Simulation summary

Calculations on gaseous B(CF3) (name: (trifluoromethyl)boron) with G0W0@ωB97X-D3(BJ)//ωB97X-D3(BJ) (remark: not checked against measurements) yield an E_B of occupied level 6 (numbered from the HOMO, degenerate levels grouped) of 20.8 eV, an E_B of occupied level 7 (numbered from the HOMO, degenerate levels grouped) of 21.1 eV, an E_B of occupied level 8 (numbered from the HOMO, degenerate levels grouped) of 24.4 eV, an E_B of occupied level 9 (numbered from the HOMO, degenerate levels grouped) of 38.8 eV and an E_B of occupied level 10 (numbered from the HOMO, degenerate levels grouped) of 41.0 eV.